Calculated properties

- Sm2OS2 [P2_1/c, monoclinic]: DFT (r2SCAN) (remark: 4f levels left out) mass per unit volume 6.13 g/cm3